Calculated properties

r²SCAN-D4//ωB97X-D3(BJ) run on gaseous Hf(EtCp)(NMe2), name: (dimethylamido)(ethylcyclopentadienyl)hafnium (remark: not checked against measurements) finished: vertical IE = 5.99 eV, adiabatic ionisation energy to the rearranged cation = 4.92 eV, EA (vertical) = 0.32 eV, EA (adiabatic) = 0.37 eV, vertical detachment energy of the anion = 0.36 eV
r²SCAN+rVV10 run on perovskite-type CaTiO3, film with -2% biaxial strain in the (001) plane, Pm symmetry (remark: not checked against measurements) finished: Ti effective coordination number = 5.8, max. Ti displacement from ideal site = 0.09 Å, max. O displacement from ideal site = 0.47 Å
r²SCAN+rVV10 run on Co(acac)2 adsorbed on α-cristobalite SiO2(101) with 4.9 single silanols per nm², molecular adsorption, coverage 0.61 nm⁻² (remark: this method missed its lab check) finished: adsorption energy, negative when adsorption is favourable = -1.30 eV
r²SCAN+rVV10 run on polar orthorhombic (Pca21) HfO2 with Ca on 6.25% of the cation sites and compensating vacancies on 3.12% of the O sites, (001) film at -2% biaxial strain, one quasi-random Hf30Ca2O62 cell (remark: not checked against measurements) finished: lattice parameter a = 5.136 Å, b lattice parameter = 4.922 Å, c-axis length = 5.154 Å
DD-r²SCAN run on α-Al2O3 (R-3c), N on O's site next to interstitial H, in its lowest form at each charge (remark: not checked against measurements) finished: lowest principal elastic dipole moment at charge 0 (positive sign: defect expands the lattice) = 2.9 eV, second-largest principal component of the elastic dipole tensor for charge state 0 (positive if the defect expands the lattice) = 5.7 eV, maximum eigenvalue of the elastic dipole tensor P_ij for q = 0 (positive = expansive) = 9.4 eV
ωB97M-V/SMD//B3LYP-D4 run on Ge-H bond cleavage in Ge(SiH3)(OH)2-H (SiGe cluster model) by aqueous HF, 3 additional explicit water molecules, 1 M etchant, direct pathway without adduct formation (remark: this method missed its lab check; a lower path may exist; ωB97M-V's barriers for Ge and SiGe are far above those from measured etch rates) finished: ΔG‡ at 25 °C (maximum rise in G from the reactants or any prior minimum) = 115.5 kJ/mol, lg(k/s⁻¹) per bond from Eyring theory at 25 °C and c(etchant) = 1 mol/L = -7.4, log_10 of the second-order transition-state theory rate constant per bond in M⁻¹ s⁻¹ (25 °C, dilute limit) = -7.4
transition-state theory on r²SCAN+rVV10 run on bare TiN(100), reaction [C4H3S]* + Ru(EtCp)2 → EtCp* + [C4H3S]Ru(EtCp)* (Ru(EtCp)2 = bis(ethylcyclopentadienyl)ruthenium) at a full inhibitor layer of thiophene (bound by thiophene → C4H3S* + ½ H2; 3.9 per nm²), less one molecule per cell,, 1.78 nm² cell, gas at 10 Pa (remark: not checked against measurements; from a constrained structure, not a true saddle; with estimated vibrations) finished: log10(A / s⁻¹) for the reaction from the adsorbed state at 250 °C = 13.5, log10 of the first-order rate constant for reaction of the adsorbed species, in s⁻¹, at 250 °C = -22.8
scalar-relativistic LDA run on isolated Si⁰–Re⁰ atom pair, state: lowest found, energy reference: free atoms (remark: not checked against measurements; lacks spin-orbit coupling, which matters here) finished: interaction energy at a separation of 1.5 Å = 8.314 eV, interaction energy at a separation of 1.6 Å = 3.188 eV, interaction energy at a separation of 1.8 Å = -2.412 eV, interaction energy at a separation of 2 Å = -4.439 eV
DFT (PBEsol) run on the Σ43 (335)[1-10] symmetric tilt grain boundary in rock-salt MgO (remark: not checked against measurements) finished: separation work = 2.50 J/m²
DFT (r2SCAN) run on amorphous 3:1:1 indium-gallium-zinc oxide, O atom (bonded to 3 In and 1 Zn at 2.05 to 2.15 Å), pristine, quenched model 1 (remark: such values missed their lab check; a learned potential made the glass) finished: ¹⁷O quadrupole coupling constant (C_Q) = 3.69 MHz, asymmetry parameter η of the electric field gradient tensor = 0.52
binary-encounter-Bethe (BEB) theory on Hartree-Fock orbitals with an ωB97M-V threshold run on gaseous GeHFCl2, name: dichlorofluorogermane (remark: not checked against measurements) finished: electron energy at the ionization cross section maximum = 78 eV
harmonic transition-state theory on r²SCAN+rVV10//rev-vdW-DF2 run on decomposition of adsorbed SiH3OC(CH3)(CHC(CH3)(O)) to adsorbed SiH2OC(CH3)(CHC(CH3)(O)) and an adsorbed hydrogen atom on the silicon-terminated (011) surface of IrSi (indexed with b < a < c) (remark: the same calculation in rev-vdW-DF2 missed its lab check on barriers; a lower, chelated state may have been missed; the saddle has no imaginary mode on a rigid slab; it probably has a faster way to split; the saddle is mainly another motion than the bond's breaking) finished: base-10 logarithm of the forward reaction rate constant in s⁻¹ at 200 °C = 12.3, base-10 logarithm of the forward reaction rate constant in s⁻¹ at 300 °C = 12.3, base-10 logarithm of the forward reaction rate constant in s⁻¹ at 400 °C = 12.3
ωB97X-D3(BJ) run on gaseous IrH2(SiH3)(CO)3 finished: magnitude of the dipole moment = 2.31 D
rev-vdW-DF2//r²SCAN+rVV10 run on Si(001)-(2×1)-Cl surface with the in-plane lattice strained +3.0% from its unstrained value, reaction H2(g) + Cl* → H* + HCl(g) (exchange with a surface group; the two bonds swap partners) at a surface Si atom, A = 2.51 nm² per surface cell (remark: not checked against measurements) finished: forward reaction barrier from the adsorbed state = 1.82 eV, apparent barrier referenced to separated reactants = 1.79 eV, backward barrier from the adsorbed products = 1.14 eV
r²SCAN+rVV10 run on OH-terminated β-Ga2O3(010) (5.8 terminal and 5.8 bridging groups per nm²) with 5.8 HCl adsorbed per nm², surface area of 1.37 nm² per cell (remark: a rebuilt layer, which a real surface needn't reach) finished: mean q_Bader(Ga) before modification, lifted surface Ga bonded to 2 added Cl atoms = 1.94 e, post-modification mean Bader charge, lifted surface Ga bonded to 2 added Cl = 1.81 e
RPBE on rescaled rev-vdW-DF2 geometries run on Mg substituting for one Rh atom at a depth of 3.7 Å in Rh(100) (remark: the same calculation in rev-vdW-DF2 missed its lab check on pure metals) finished: substitutional energy of Mg at the Rh site (μ_Mg and μ_Rh from the pure solids) = -0.66 eV
scalar-relativistic PBE0 run on isolated Tc⁰–I⁰ atom pair, state: lowest found, energy reference: free atoms (remark: not checked against measurements) finished: interaction energy at a separation of 0.8 Å = 642.4 eV, interaction energy at a separation of 0.9 Å = 408.2 eV, interaction energy at a separation of 1 Å = 266.8 eV, interaction energy at a separation of 1.1 Å = 176.4 eV, interaction energy at a separation of 1.2 Å = 116.6 eV, interaction energy at a separation of 1.3 Å = 77.65 eV
harmonic transition-state theory on rev-vdW-DF2 run on reaction AlH3(N(CH3)3)* → AlH2(N(CH3)3)* + H* on Ir(111) precovered with 11.6 Al per nm², in-plane cell area 1.03 nm² (remark: this method missed its lab check on clean surfaces' barriers; the surface itself rearranges; an adsorbed state may be short-lived; the search may have missed a lower arrangement of the layer; no saddle, as the path falls straight to the products; may be too fast, as any rise to the separated fragments isn't counted) finished: base-10 logarithm of the forward reaction rate constant in s⁻¹ at 200 °C = 12.9, base-10 logarithm of the forward reaction rate constant in s⁻¹ at 300 °C = 12.9, base-10 logarithm of the forward reaction rate constant in s⁻¹ at 400 °C = 12.9
r²SCAN molecular dynamics run on SiGe (F-43m, #216), struck Ge lattice atom, PKA bonded to 4 Si, 144-atom supercell, 0 K, recoil along [0.75 0.4 1], 54° from the direction to a bonded neighbor, impact parameter 1.3 Å relative to the Ge atom 3.7 Å ahead finished: maximum kinetic energy of any atom other than the PKA at a recoil energy of 6.91 eV = 1.4 eV, maximum kinetic energy of any atom other than the PKA at a recoil energy of 8.29 eV = 2.1 eV, maximum kinetic energy of any atom other than the PKA at a recoil energy of 9.95 eV = 2.9 eV, maximum kinetic energy of any atom other than the PKA at a recoil energy of 11.9 eV = 1.5 eV, maximum kinetic energy of any atom other than the PKA at a recoil energy of 14.3 eV = 1.4 eV, maximum kinetic energy of any atom other than the PKA at a recoil energy of 17.2 eV = 1.4 eV
CCSD(T)//ωB97X-D3(BJ) run on dissociative (e,2e) ionization of gas-phase Ir(CO)2(NO) to NO⁺ and neutral Ir(CO)2 (remark: not checked against measurements; some of this molecule's thresholds have a large triples correction) finished: thermochemical reaction threshold ΔE(0 K) = 11.31 eV
r²SCAN on r²SCAN+rVV10 geometries run on clean amorphous InGaZnO4 surface, surface Ga atom (bonded to 3 O, and to F of the adsorbate; 1.2 Å below the adsorbate-free surface's top heavy atom) beside intact adsorbed WF6, θ = 0.86 nm⁻² (remark: one small patch, and a learned potential made the glass; partly dissociated, with a bond stretched by over 18%; a bond of the surface opens) finished: Bader charge on Ga in the ground state = 1.99 e, Bader charge on Ga in the core-hole state, including the charge of the hole = 2.39 e
rev-vdW-DF2//r²SCAN+rVV10 run on a-Si3N4 slab terminated by NH2 (4.3 nm⁻²) and NH (4.3 nm⁻²), reaction [CH3O3S]* + Hf(NMe2)4 → NMe2* + [CH3O3S]Hf(NMe2)3 (Hf(NMe2)4 = tetrakis(dimethylamido)hafnium) at a full inhibitor layer of methanesulfonic acid (bound by MeSO3H + NH2* → CH3SO3* + NH3; 3.4 per nm²), less one molecule per cell,, A = 1.16 nm² per cell (remark: not checked against measurements; an unconfirmed saddle; its edge-sharing tetrahedra may be unusually reactive; one patch of a glass that a learned potential made; the slab has a lower form) finished: transition-state energy referenced to the reactants at infinite separation = 0.95 eV, transition-state energy relative to the adsorbed state = 1.79 eV
PBE0-D3(BJ)//ωB97X-D3(BJ) run on the gas-phase ion-pair formation e⁻ + Rh(EtCp)2 → Rh(EtCp)⁺ + EtCp⁻ + e⁻ (remark: not checked against measurements) finished: thermochemical reaction threshold ΔE(0 K) = 8.41 eV
r²SCAN+rVV10 run on Ruddlesden-Popper-type Sr2ZrO4, P42/ncm, fully optimized at zero pressure, axes referred to the Ruddlesden-Popper aristotype, a ≤ b (remark: not checked against measurements) finished: mean interoctahedral B–X–B bond angle = 170.0 deg
LAK + Boltzmann transport with a constant mean free path run on ZrPtGe (Pnma), r2SCAN structure, axes b < a < c (remark: not checked against measurements; its Fermi surface is small, so slight doping could change this greatly) finished: Δρ_⊥/ρ_0 (orbital, averaged over three axes, Bλ = 100 T·nm) = 5.1 %, Δρ_⊥/ρ_0 (orbital, averaged over three axes, Bλ = 1000 T·nm) = 180 %, longitudinal Lorentz-force magnetoresistance Δρ/ρ_0 (three-axis mean, B × mean free path = 100 T nm) = 0.97 %, longitudinal Lorentz-force magnetoresistance Δρ/ρ_0 (three-axis mean, B × mean free path = 1000 T nm) = 15 %
PBE0-D3(BJ)//ωB97X-D3(BJ) run on H atom elimination from ScH2(OH) upon gas-phase electron capture to leave the ScH(OH)⁻ anion (remark: not checked against measurements) finished: thermochemical reaction threshold ΔE(0 K) = 2.27 eV
rev-vdW-DF2 run on the reaction Si2H6* + F* → SiH3SiH2* + HF* on Si-terminated tetragonal MoSi2(112) (remark: not checked against measurements) finished: reaction energy E_rxn, non-interacting separate adsorbates = 0.82 eV
PBE0-D3(BJ) run on gaseous BMe2(O2CH) finished: coordination bond length B-C, central atom to ligand = 1.572 Å, coordination bond length B-O, central atom to ligand = 1.631 Å, intrinsic atomic orbital charge on the central B = 0.47 e, Bader partial charge on the B centre = 2.09 e
r²SCAN with semicore states run on amorphous In-Ga-Zn oxide (In:Ga:Zn = 1:1:2), O atom (bonded to 1 In, 1 Ga and 1 Zn at 1.83 to 2.07 Å), defect-free, quenched sample 3 (remark: such values missed their lab check; a learned potential made the glass) finished: ¹⁷O quadrupole coupling constant (C_Q) = 5.23 MHz
transition-state theory on rev-vdW-DF2//r²SCAN+rVV10 run on bare Ru(0001), MoCl5 adsorbed on a full inhibitor layer of ethanol (bound by EtOH → C2H5O* + ½ H2; 5.7 per nm²), less one molecule per cell,, 1.57 nm² cell (remark: not checked against measurements; the inhibitors move aside, over an unknown barrier; with estimated vibrations) finished: Arrhenius activation energy of molecular desorption at 400 °C = 4.07 eV, log10[k_des,mol (s⁻¹)] at 250 °C = -20.6, log10[k_des,mol (s⁻¹)] at 400 °C = -11.9, log10[k_des,mol (s⁻¹)] at 550 °C = -6.3
transition-state theory on optB88-vdW//r²SCAN+rVV10 run on bare Cu(111) slab, tricarbonyl(trimethylenemethane)ruthenium adsorbed on a full inhibitor layer of hexafluoroacetylacetone (enol) (bound by Hhfac → C5HO2F6* + ½ H2; 2.7 per nm²), less one molecule per cell,, A = 1.48 nm² per cell (remark: not checked against measurements; the inhibitors move aside, over an unknown barrier; with estimated vibrations) finished: Arrhenius activation energy of molecular desorption at 250 °C = 0.75 eV, log10[k_des,mol (s⁻¹)] at 150 °C = 8.6, log10[k_des,mol (s⁻¹)] at 250 °C = 10.4, log10[k_des,mol (s⁻¹)] at 350 °C = 11.5
RPBE on rescaled PBEsol geometries run on Co (Fm-3m), free-standing 0.2 nm thick (111) film, 1 atomic layer, 300 K, current along [10-1] (remark: not checked against measurements) finished: conductance per unit width in the ballistic limit = 7.89 G₀/nm, ballistic Landauer conductance per cross-sectional area G/A = 2.98 ×10¹⁵ S/m², (G_bal/A)/(G_bal/A)_bulk = 1.87, σ/σ_bulk (same constant τ) = 2.02, ratio of majority-spin to total ballistic conductance = 22 %